Computed values

1. rhombohedral MgCr$_{3}$VS$_{8}$ (R3m, rhombohedral): r²SCAN magnetic polarization J 0.43 T